gas-phase reaction GaF2(OH) → GaF2 + OH by a collision-limit estimate on CCSD(T)//PBE0-D3(BJ) (remark: not checked against measurements) -> upper-limit estimate of log10(k∞ / s⁻¹) at T = 200 °C -29.0, upper-limit estimate of log10(k∞ / s⁻¹) at T = 300 °C -20.9, upper-limit estimate of log10(k∞ / s⁻¹) at T = 400 °C -15.2
amorphous SiO2 surface bearing 4.1 OH groups per nm², MoO2Cl2 adsorbed on a full inhibitor layer of benzotriazole (bound by benzotriazole + OH* → C6H4N3* + H2O; 2.1 per nm²), 1.45 nm² cell by optB88-vdW//r²SCAN+rVV10 (remark: not checked against measurements; one patch of a glass that a learned potential made; the slab has a lower form) -> energy of molecular adsorption, with negative values meaning bound -1.14 eV
gas-phase reaction [Mg(SH)2]2 → 2 Mg(SH)2 by ωB97M(2)//PBE0-D3(BJ) (remark: not checked against measurements) -> enthalpy change of dissociation at 298 K 177.7 kJ/mol
a-InGaZnO4 cooled at a rate of 270 × 10¹² K/s, O atom (bonded to 1 In and 2 Ga at 1.85 to 2.24 Å), defect-free, quenched sample 8 by DFT-r2SCAN (remark: such values missed their lab check; a learned potential made the glass) -> ¹⁷O NMR quadrupolar coupling parameter C_Q 5.32 MHz, ηQ 0.54
amorphous phase of In-Ga-Zn-O with 4:1:1 cation stoichiometry, O atom (bonded to 2 In and 1 Ga; 2.48 Å from the defect) at an O vacancy holding one H (charge +1; as H on metal; the missing O was bonded to 2 In, 1 Ga and 1 Zn; nearest metals Ga at 2.0 Å, Zn at 2.2 Å, In at 2.4 Å, In at 2.6 Å and In at 2.8 Å) by DFT-r2SCAN (remark: such values missed their lab check; a learned potential made the glass) -> ¹⁷O NMR quadrupolar coupling parameter C_Q 5.82 MHz, ηQ 0.23
SiOC(CH3)(CHC(CH3)(O)) adsorbed on Ni/Si-terminated NiSi(010) (axes b < a < c) by rev-vdW-DF2 (remark: this method missed its lab check; some starts fell apart, so it may be short-lived) -> formation energy w.r.t. CH4(g) + H2O(g) + SiH4(g) + H2(g) 2.54 eV
defective WZ Zn0.67Mg0.33O with an uncompensated vacancy fraction of 6.25% on the O sublattice, stress-free, one quasi-random Zn32Mg16O45 cell, uniform polarization reversal through the layered hexagonal structure by DFT-PBEsol (remark: the same calculation in r2SCAN+rVV10 missed its lab check; real films switch at far lower fields) -> ideal coercive field from the steepest point of the switching energy profile, forward 12.7 MV/cm, intrinsic coercive field from max. dE/dP along the path, backward switching 12.9 MV/cm
Si42C10O64 model of amorphous silicon oxycarbide containing 9 at.% carbon and no hydrogen, one Kr atom, at one cell's bottleneck, in a ring of 7 Si and 7 O atoms, centred 2.28 Å from the nearest atom of the undisturbed glass, closest contact Kr to O 2.65 Å by PBE0-D3(BJ) on r²SCAN+rVV10 geometries (remark: not checked against measurements; the glass is a bond-switching model) -> activation energy for permeation, from the gas phase to the top of the easiest path through the glass 1.61 eV, diffusion activation energy ED (maximum along the most favourable pathway through the glass, measured from the most stable site) 1.96 eV
substitutional Al at the Zr site 4.3 Å below the Si-terminated ZrSi2(021) surface, axes c < a < b by rev-vdW-DF2 (remark: this method missed its lab check on pure metals) -> ΔE_sub (Al from Al(s), Zr to Zr(s)) 3.92 eV
the gas-phase dissociation WH2Cl2⁻ → WH2Cl + Cl⁻ by ωB97M-V//ωB97X-D3(BJ) (remark: not checked against measurements) -> energy of dissociation at 0 K 2.69 eV
monoclinic ZrO2 (P21/c), N migration by the vacancy mechanism, path: the lowest for long-range travel within one plane, on O's site, paired with a vacancy of O, charge +1 by DFT-PBEsol (remark: a rival form or path lies close; not checked against measurements) -> volume of migration, defined as +∂Em/∂p -3.0 Å^3, strain derivative of the migration barrier for biaxial strain in the (001) plane (tensile positive) -28 meV/%, strain sensitivity of the diffusion (migration) barrier, ∂Em/∂ε, uniaxial stress along [100], tension positive 0 meV/%
Mo at the Rh(111)/TiN(111) coincidence interface with Ti-terminated TiN, one solute atom per 1.00 nm², matched at 16:13 surface cells, rotated by 13.9°, TiN strained by -0.4% and -0.4% by DFT-r2SCAN (remark: this method missed its lab check; an idealized interface, with no sites tried inside the TiN; the conductor would break within itself first) -> Rice-Wang embrittlement energy per solute atom, signed negative for embrittlers and positive for cohesion enhancers, solute ending up on the TiN fracture surface 2.75 eV, areal change in work of separation caused by the solute (negative if embrittling), solute on the TiN fracture surface 0.44 J m-2
reactant complex for MoO2Br2 + cyclo[OSiH2OSiH2OSiH2OSiH2] → MoO2(OSiH2OSiH2OSiH2OSiH2Br)Br in the gas phase, singlet; second reactant: a molecular model of a siloxane ring of four Si; surface modeled: silica by ωB97M-V//ωB97X-D3(BJ) (remark: not checked against measurements) -> H_rel (298 K, separated reactants as zero) -27.3 kJ/mol
amorphous Ga-Zn mixed oxide with a molar Ga-to-Zn ratio of 2:1, O atom (bonded to 3 Ga at 1.85 to 1.91 Å), defect-free, quenched sample 2 by HSE06 on r²SCAN geometries (remark: such values missed their lab check; a learned potential made the glass) -> ¹⁷O NMR quadrupolar coupling parameter C_Q 6.40 MHz
amorphous Al2O3 with 7.2 OH per nm², C atom (bonded to 2 H, C and Ru) of intact adsorbed RuCpEt(CO)2, coverage 0.90 per nm² by HSE06 ΔSCF on r²SCAN+rVV10 geometries (remark: its lab check passed, but had no case like this; one small patch, and a learned potential made the glass; the surface is metastable, as it has a lower form) -> carbon 1s ionisation energy referred to the adsorbate-free surface's vacuum level after calibration against a single measured line 289.29 eV
parallel bilayer WS2 on the sliding pathway with initial state AbA BcB and final state AbA CaC, under a vertical pressure of 0.5 GPa, sites lettered from the bottom, anions in capitals by HSE06-D3(BJ) on r²SCAN+rVV10 geometries (remark: not checked against measurements) -> change in the vacuum-to-vacuum electric potential difference, top minus bottom 110.6 mV, reversible 2D polarisation P⊥ (half the absolute change in perpendicular dipole moment per unit area) 0.489 pC/m
crystalline Si3Ge (P-4m2) with 1.9×10²⁰ cm⁻³ of Al impurities at 1.56% Ge-site occupancy, ordered alloy, periodic array of neutral dopants, at the undoped r2SCAN lattice, no spin-orbit coupling by LAK on r²SCAN geometries (remark: not checked against measurements) -> ratio of free-hole concentration to dopant concentration 1
β-silicon nitride, point defect Hg_Si, net spin 1 μB at charge -1 and 0 μB at charge -2 by DD-r²SCAN (remark: such values missed their lab check) -> relaxation energy in charge state -1, from the equilibrium geometry of charge state -2 0.58 eV, dimensionless Huang–Rhys coupling constant S for the defect relaxing in charge state -1 from its charge -2 geometry 10, energy of the effective phonon mode at charge -1, 1D configuration coordinate for the -1/-2 transition 43 meV, relaxation energy in charge state -2, from the equilibrium geometry of charge state -1 0.66 eV, dimensionless Huang–Rhys coupling constant S for the defect relaxing in charge state -2 from its charge -1 geometry 11, energy of the effective phonon mode at charge -2, 1D configuration coordinate for the -1/-2 transition 48 meV
SrTiO3 crystallized in a perovskite lattice, (111) film at -1% biaxial strain, space group C2/c by r²SCAN+rVV10 (remark: not checked against measurements; its symmetry isn't settled) -> Ti-site ECoN 6, largest titanium shift from the ideal position 0.00 Å, largest oxygen shift from the ideal position 0.15 Å
interstitially incorporated K in amorphous Al3O3N, charge +1, mean over cells by DFT-r2SCAN (remark: a learned potential made the glass) -> Bader charge of K in the initial state of the migration 0.79 e, M_tot (initial state of migration) 0 μB, distance from K to its nearest atom at the start of migration 2.48 Å, strain energy of the amorphous host at the initial state of the hop 0.71 eV
Pca2₁ HfO2 with 9.38% Co on cation sites, compensated by vacancies on 4.69% of O sites, stress-free, one quasi-random Hf29Co3O61 cell by DFT-HSE06 (remark: not checked against measurements) -> Hill-averaged bulk modulus 198 GPa, shear modulus G (VRH) 90 GPa
TiN(111), with a full layer of O in the places of the next N, and H on one O in three, inhibitor layer of bis(dimethylamino)dimethylsilane (bound by SiMe2(NMe2)2 + H* → SiC4H12N* + C2H7N), 1.62 nm² cell by r²SCAN+rVV10 (remark: this method missed its lab check on layers' densities and losses; sensitive to the site; some protons have moved; this layer may not form) -> saturation density of molecules, until sites are exhausted or further molecules bind over 1.3 eV more weakly than the first 1.8 molecules per nm²
Ir(111) with one fcc-bound O atom per four top-layer Ir atoms (2×2 periodicity), surface Ir atom (bonded to 9 Ir, and to F of the adsorbate; 1.2 Å below the adsorbate-free surface's top heavy atom; one of 2 alike) beside reacted F2 (split into 2 × F (on Ir)), coverage 0.98 per nm² by r²SCAN+rVV10 (remark: other products may be lower) -> Ir-Ir bond length (min) 2.69 Å, maximum Ir–Ir bond length 2.73 Å, substrate–adsorbate bond distance d(Ir–F) 1.94 Å
elementary step SiCl3* → SiCl2* + Cl* on the Si-terminated (210) surface of TiSi (cell with b < c < a) by rev-vdW-DF2 (remark: this method missed its lab check) -> forward barrier Ea,fwd, referenced to the adsorbed reactant 0.12 eV